Relaxed structures from a DFT study of a free-standing (10-10) film of 6 cation layers cut from wurtzite (P63mc) AlN; 3×2 cell, bare, doped with 1 Ga for Al per 92 Å² cell

They can include metastable forms, forms that only their symmetry keeps from distorting, and reference structures, such as a clean host or a free molecule. Many lattices were held, and may come from another functional. Learned potentials proposed many of the starting structures, and made any amorphous part.

A film (71 Al, 1 Ga and 72 N atoms), relaxed in r2SCAN+rVV10:
144
Lattice="9.3051 0 0 0 9.939 0 0 0 28.3" pbc="T T F"
N 0 1.85 7.02
N 3.102 1.851 7.02
N 6.203 1.851 7.02
N 0 6.82 7.02
N 3.102 6.82 7.02
N 6.203 6.82 7.02
Al 0 0.101 7.225
Al 3.102 0.101 7.224
Al 6.204 0.101 7.225
Al 0 5.071 7.225
Al 3.102 5.071 7.224
Al 6.204 5.071 7.225
Al 1.551 2.432 7.787
Al 4.653 2.433 7.788
Al 7.754 2.432 7.787
Al 1.551 7.402 7.787
Al 4.653 7.403 7.788
Al 7.754 7.402 7.787
N 1.551 4.33 7.864
N 4.653 4.33 7.864
N 7.754 4.33 7.864
N 1.551 9.3 7.865
N 4.653 9.3 7.865
N 7.754 9.299 7.865
N 1.551 1.875 9.661
N 4.653 1.875 9.662
N 7.754 1.875 9.662
Al 1.551 4.959 9.699
Al 4.653 4.96 9.699
Al 7.754 4.959 9.699
N 1.551 6.844 9.661
N 4.653 6.845 9.662
N 7.754 6.844 9.662
Al 1.551 9.929 9.699
Al 4.653 9.93 9.699
Al 7.754 9.929 9.699
Al 0 2.453 10.54
Al 3.102 2.453 10.541
Al 6.204 2.453 10.541
Al 0 7.422 10.54
Al 3.101 7.423 10.541
Al 6.204 7.423 10.541
N 0 4.356 10.557
N 3.102 4.356 10.557
N 6.203 4.356 10.557
N 0 9.325 10.557
N 3.102 9.326 10.557
N 6.203 9.326 10.557
N 0 1.876 12.345
N 3.101 1.876 12.345
N 6.203 1.876 12.345
N 0 6.845 12.345
N 3.101 6.846 12.345
N 6.203 6.846 12.345
Al 0 4.951 12.353
Al 3.102 4.951 12.353
Al 6.203 4.951 12.353
Al 0 9.921 12.353
Al 3.101 9.921 12.353
Al 6.203 9.921 12.353
Al 1.55 2.463 13.236
Al 4.652 2.464 13.236
Al 7.754 2.463 13.236
N 1.551 4.361 13.241
N 4.652 4.361 13.241
N 7.754 4.36 13.241
Al 1.55 7.433 13.237
Al 4.652 7.433 13.236
Al 7.754 7.433 13.237
N 1.55 9.33 13.242
N 4.652 9.33 13.242
N 7.754 9.33 13.242
N 1.55 1.876 15.03
N 4.652 1.876 15.029
N 7.754 1.876 15.03
Al 1.55 4.948 15.035
Al 4.652 4.949 15.034
Al 7.754 4.948 15.035
N 1.55 6.846 15.031
N 4.652 6.846 15.029
N 7.754 6.846 15.031
Al 1.55 9.918 15.035
Al 4.652 9.919 15.035
Al 7.754 9.918 15.035
Al -0.001 2.468 15.918
Al 3.101 2.467 15.918
Al 6.202 2.467 15.918
N -0.001 4.362 15.926
N 3.101 4.362 15.926
N 6.202 4.362 15.926
Al -0.001 7.437 15.92
Al 3.101 7.437 15.918
Al 6.202 7.437 15.918
N -0.001 9.331 15.929
N 3.101 9.331 15.927
N 6.203 9.331 15.927
N 3.101 1.872 17.713
N 6.202 1.872 17.713
N 9.304 1.872 17.714
Al -0.001 4.941 17.731
Al 3.101 4.94 17.731
Al 6.202 4.94 17.731
N 3.102 6.843 17.713
N 6.201 6.843 17.713
N 9.304 6.843 17.716
Al -0.001 9.91 17.733
Al 3.101 9.908 17.731
Al 6.202 9.908 17.731
Al 1.551 2.48 18.568
Al 4.652 2.477 18.572
Al 7.752 2.48 18.568
N 1.551 4.362 18.608
N 4.652 4.362 18.611
N 7.753 4.362 18.607
Al 1.551 7.443 18.573
Al 4.651 7.445 18.574
Al 7.752 7.444 18.573
N 1.549 9.33 18.615
N 4.652 9.33 18.612
N 7.754 9.33 18.615
N 4.652 1.846 20.406
N 1.556 1.854 20.399
N 7.747 1.854 20.399
N 1.578 6.805 20.397
N 4.652 6.818 20.409
N 7.725 6.805 20.397
Al 1.548 4.913 20.488
Al 4.652 4.92 20.486
Al 7.755 4.913 20.488
Al 1.567 9.906 20.479
Al 4.652 9.89 20.486
Al 7.737 9.906 20.479
Al 3.104 2.591 21.048
Al 6.199 2.591 21.048
Al 9.304 2.577 21.046
Al 3.108 7.56 21.054
Al 6.195 7.56 21.054
Ga 9.304 7.597 21.082
N -0.001 4.325 21.247
N 3.103 4.338 21.255
N 6.201 4.338 21.255
N 3.102 9.309 21.258
N 6.201 9.309 21.258
N -0.001 9.399 21.28

A film (71 Al, 1 Ga and 72 N atoms), relaxed in r2SCAN+rVV10:
144
Lattice="9.3051 0 0 0 9.939 0 0 0 28.2" pbc="T T F"
N 0.002 1.841 6.979
N 3.104 1.841 6.979
N 6.205 1.841 6.979
N 0.002 6.81 6.978
N 3.104 6.811 6.979
N 6.205 6.81 6.979
Al 0.002 0.091 7.184
Al 3.103 0.092 7.184
Al 6.205 0.092 7.184
Al 0.002 5.061 7.184
Al 3.103 5.061 7.184
Al 6.205 5.061 7.184
Al 1.552 2.423 7.746
Al 4.654 2.424 7.746
Al 7.756 2.423 7.746
Al 1.552 7.392 7.746
Al 4.654 7.393 7.745
Al 7.756 7.392 7.746
N 1.552 4.32 7.823
N 4.654 4.321 7.823
N 7.756 4.32 7.824
N 1.552 9.29 7.824
N 4.654 9.29 7.823
N 7.756 9.29 7.824
N 1.553 1.865 9.621
N 4.654 1.866 9.621
N 7.756 1.865 9.621
N 1.552 6.835 9.62
N 4.655 6.836 9.62
N 7.756 6.835 9.62
Al 1.552 4.95 9.658
Al 4.654 4.951 9.657
Al 7.756 4.95 9.658
Al 1.552 9.92 9.658
Al 4.655 9.921 9.657
Al 7.756 9.92 9.658
Al 0.002 2.443 10.5
Al 3.104 2.444 10.499
Al 6.205 2.444 10.5
N 0.002 4.346 10.516
N 3.104 4.347 10.515
N 6.205 4.347 10.516
Al 0.002 7.413 10.499
Al 3.103 7.414 10.498
Al 6.205 7.413 10.499
N 0.002 9.316 10.516
N 3.104 9.316 10.515
N 6.205 9.316 10.516
N 0.002 1.866 12.304
N 3.104 1.866 12.304
N 6.205 1.866 12.304
Al 0.002 4.942 12.312
Al 3.104 4.942 12.311
Al 6.205 4.941 12.312
N 0.002 6.836 12.304
N 3.104 6.836 12.301
N 6.205 6.836 12.304
Al 0.002 9.912 12.312
Al 3.103 9.911 12.311
Al 6.205 9.911 12.312
Al 1.553 2.454 13.196
Al 4.654 2.454 13.196
Al 7.756 2.454 13.196
N 1.553 4.351 13.2
N 4.654 4.351 13.2
N 7.756 4.351 13.201
Al 1.554 7.423 13.193
Al 4.653 7.424 13.193
Al 7.756 7.423 13.196
N 1.553 9.32 13.2
N 4.654 9.321 13.2
N 7.756 9.32 13.201
N 1.553 1.865 14.99
N 4.653 1.865 14.989
N 7.756 1.865 14.99
Al 1.553 4.939 14.995
Al 4.654 4.939 14.994
Al 7.755 4.939 14.995
N 1.555 6.835 14.986
N 4.651 6.836 14.985
N 7.756 6.837 14.991
Al 1.553 9.908 14.994
Al 4.653 9.908 14.994
Al 7.755 9.908 14.996
Al 0.002 2.459 15.876
Al 3.103 2.457 15.879
Al 6.204 2.458 15.876
N 0.001 4.349 15.884
N 6.205 4.349 15.884
N 3.103 4.352 15.888
Al 0.005 7.427 15.873
Al 3.103 7.425 15.879
Al 6.201 7.427 15.872
N 0.002 9.321 15.889
N 3.103 9.32 15.886
N 6.204 9.321 15.889
N 0.004 1.872 17.674
N 3.103 1.86 17.674
N 6.201 1.872 17.674
Al 0.004 4.917 17.693
Al 3.103 4.929 17.694
Al 6.202 4.918 17.693
N 0.038 6.813 17.655
N 3.103 6.832 17.676
N 6.167 6.813 17.655
Al 0.009 9.913 17.688
Al 3.103 9.898 17.691
Al 6.196 9.913 17.688
Al 1.555 2.467 18.536
Al 4.65 2.468 18.536
Al 7.755 2.467 18.538
Al 1.558 7.436 18.538
Al 4.647 7.437 18.538
Ga 7.755 7.448 18.539
N 1.555 4.348 18.575
N 4.651 4.348 18.575
N 7.755 4.353 18.578
N 1.551 9.321 18.571
N 4.654 9.321 18.571
N 7.755 9.386 18.576
N 1.554 1.834 20.368
N 4.65 1.834 20.368
N 7.755 1.842 20.375
Al 1.55 4.907 20.449
Al 4.654 4.908 20.45
N 1.549 6.806 20.371
N 4.655 6.806 20.372
N 7.755 6.787 20.443
Al 1.553 9.877 20.445
Al 4.652 9.878 20.445
Al 7.755 4.897 20.463
Al 7.755 9.889 20.457
Al 0.005 2.571 21.014
Al 3.102 2.579 21.01
Al 6.2 2.571 21.013
Al 0.004 7.549 21.027
Al 3.102 7.543 21.012
Al 6.2 7.549 21.028
N 0.006 4.318 21.221
N 3.102 4.328 21.216
N 6.199 4.318 21.222
N 0.002 9.3 21.214
N 3.102 9.292 21.212
N 6.203 9.301 21.214

A film (71 Al, 1 Ga and 72 N atoms), relaxed in r2SCAN+rVV10:
144
Lattice="9.3051 0 0 0 9.939 0 0 0 28.2" pbc="T T F"
N 0 1.848 6.98
N 3.101 1.849 6.981
N 6.202 1.849 6.981
N 0 6.818 6.978
N 3.101 6.818 6.98
N 6.202 6.818 6.978
Al 0 0.099 7.185
Al 3.101 0.099 7.186
Al 6.202 0.099 7.185
Al 0 5.068 7.184
Al 3.101 5.069 7.186
Al 6.202 5.069 7.184
Al 1.55 2.43 7.748
Al 4.652 2.431 7.748
Al 7.754 2.43 7.747
Al 1.55 7.4 7.747
Al 4.652 7.4 7.746
Al 7.754 7.4 7.745
N 1.55 4.328 7.826
N 4.652 4.328 7.825
N 7.754 4.328 7.824
N 1.55 9.297 7.826
N 4.652 9.298 7.825
N 7.754 9.297 7.824
N 1.55 1.874 9.623
N 4.652 1.874 9.623
N 7.753 1.873 9.622
N 1.55 6.843 9.621
N 4.652 6.843 9.621
N 7.753 6.843 9.618
Al 1.55 4.958 9.66
Al 4.652 4.959 9.659
Al 7.753 4.958 9.658
Al 1.55 9.928 9.66
Al 4.652 9.928 9.659
Al 7.753 9.928 9.658
Al 3.101 2.452 10.502
Al 6.203 2.452 10.501
Al 9.304 2.452 10.501
N 3.101 4.355 10.518
N 6.203 4.355 10.517
N 9.304 4.354 10.517
Al 3.101 7.422 10.5
Al 6.204 7.421 10.497
Al 9.303 7.421 10.498
N 3.101 9.324 10.518
N 6.203 9.324 10.517
N 9.304 9.324 10.517
N 3.101 1.874 12.307
N 6.203 1.874 12.306
N 9.303 1.874 12.306
Al 3.101 4.95 12.314
Al 6.203 4.95 12.313
Al 9.303 4.951 12.313
N 3.1 6.846 12.306
N 6.205 6.844 12.3
N 9.301 6.844 12.3
Al 3.101 9.919 12.315
Al 6.203 9.919 12.313
Al 9.303 9.92 12.313
Al 1.549 2.463 13.195
Al 4.652 2.463 13.196
Al 7.753 2.462 13.199
N 1.549 4.357 13.199
N 4.652 4.357 13.2
N 7.753 4.36 13.204
Al 1.545 7.433 13.19
Al 4.656 7.433 13.19
Al 7.753 7.431 13.198
N 1.549 9.33 13.204
N 4.652 9.33 13.204
N 7.753 9.329 13.203
N 1.545 1.884 14.991
N 4.654 1.885 14.991
N 7.753 1.873 14.993
Al 1.545 4.936 14.996
Al 4.655 4.937 14.996
Al 7.752 4.948 14.999
N 1.509 6.826 14.97
N 4.69 6.826 14.97
N 7.752 6.844 14.993
Al 1.542 9.93 14.994
Al 4.658 9.93 14.994
Al 7.752 9.916 14.997
Al 3.1 2.465 15.884
Al 6.204 2.466 15.884
Al 9.3 2.467 15.884
N 3.1 4.362 15.892
N 6.205 4.357 15.893
N 9.3 4.357 15.893
Ga 3.1 7.445 15.884
Al 6.208 7.436 15.884
Al 9.296 7.436 15.884
N 6.201 9.33 15.89
N 9.304 9.33 15.891
N 3.1 9.393 15.892
N 3.1 1.879 17.685
N 6.202 1.869 17.68
N 9.302 1.869 17.68
Al 3.099 4.926 17.703
Al 6.202 4.937 17.697
Al 9.303 4.937 17.697
N 3.1 6.822 17.732
N 6.201 6.841 17.681
N 9.303 6.841 17.681
Al 3.1 9.919 17.705
Al 6.201 9.906 17.696
Al 9.303 9.906 17.696
Al 1.546 2.474 18.541
Al 4.654 2.474 18.542
Al 7.753 2.474 18.539
Al 1.543 7.444 18.55
Al 4.656 7.444 18.55
Al 7.752 7.442 18.541
N 1.545 4.355 18.58
N 4.655 4.356 18.579
N 7.752 4.359 18.577
N 1.549 9.329 18.576
N 4.651 9.329 18.576
N 7.752 9.327 18.575
N 1.549 1.842 20.375
N 4.651 1.842 20.375
N 7.753 1.843 20.372
N 1.545 6.813 20.384
N 4.654 6.813 20.384
N 7.753 6.813 20.377
Al 7.753 9.885 20.449
Al 1.547 4.915 20.454
Al 4.652 4.915 20.454
Al 7.753 4.914 20.453
Al 1.549 9.884 20.452
Al 4.651 9.885 20.453
Al 3.1 2.584 21.013
Al 6.202 2.583 21.014
Al 9.303 2.583 21.015
Al 3.1 7.552 21.016
Al 6.204 7.554 21.021
Al 9.301 7.554 21.021
N 3.1 4.333 21.218
N 6.202 4.332 21.221
N 9.302 4.331 21.222
N 3.1 9.302 21.218
N 6.203 9.304 21.219
N 9.302 9.304 21.219
